First-principles data

Calculations on Al2AuRh in P4/mmm with r2SCAN yield a reflectance (450 nm) of 49 %, a reflectance (550 nm) of 51 %, a reflectance (633 nm) of 52 % and a reflectance (650 nm) of 57 %.
With r2SCAN, we obtain for Al2Au4Sr in I4/mmm a unscreened plasma energy of free electrons of 5.52 eV, a least unscreened plasma energy over polarisations of 4.95 eV, a lowest plasmon of 10.71 eV, a plasmonic quality −ε1/ε2 at 633 nm of 0.56, a sunlight absorbed by an opaque piece of 32 % and a daylight through a 10 nm film of 23 %.
With r2SCAN, we obtain for In5PtNa in P4/mmm a mean Bader basin volume (Na) of 8.9 Å³, a mean Bader basin volume (Pt) of 25.9 Å³ and a mean Bader basin volume (In) of 25.9 Å³.
Calculations on Nb3TiZr3N8 in R-3m with r2SCAN yield a colour CIELAB (L*) of 81, a colour CIELAB (a*) of 6, a colour CIELAB (b*) of 42 and a colour CIELAB (C*) of 43.
With r2SCAN, we obtain for Ga3CuP2Se2 in P-4m2 a bulk modulus of 78 GPa.
With r2SCAN, we obtain for MgIrAgIn in F-43m a shear modulus of 33.8 GPa, a Young's modulus of 93.2 GPa, a Poisson ratio of 0.38, a density of 10.7 g/cm³, a hydrostatic bulk modulus of 128 GPa and a universal anisotropy index of 7.9.
With r2SCAN+U, we obtain for MoVCaO6 in Cc an energy above hull of 93 meV/atom and a density of 4.17 g/cm³.
With r2SCAN, we obtain for Sn2AlCa2 in C2/m a reflectance (450 nm) of 55 %, a reflectance (550 nm) of 50 %, a reflectance (633 nm) of 49 % and a reflectance (650 nm) of 50 %.
Calculations on GaCu2ErSr2O7 in Ima2 with r2SCAN yield a mean spins with what they induce (Cu) of 0.63 μB.
Calculations on Zr3Sc2MgN6 in C2/m with r2SCAN yield an electrons per atom (filled shells, Sc 3d) of 1.5, a band centre from the Fermi level (filled shells, Sc 3d) of -3.98 eV, an electrons per atom (filled shells, Zr 4d) of 2.3, a band centre from the Fermi level (filled shells, Zr 4d) of -4.55 eV, an electrons per atom (filled shells, N 2p) of 4.3 and a band centre from the Fermi level (filled shells, N 2p) of -4.49 eV.
Calculations on Ir5VTi4 in Pmmm with r2SCAN yield a site moments (V) of 0.71 μB.
With r2SCAN+rVV10, we obtain for BiFeYLa2 in P4/mmm a reflectance (450 nm) of 48 %, a reflectance (550 nm) of 45 %, a reflectance (633 nm) of 50 % and a reflectance (650 nm) of 50 %.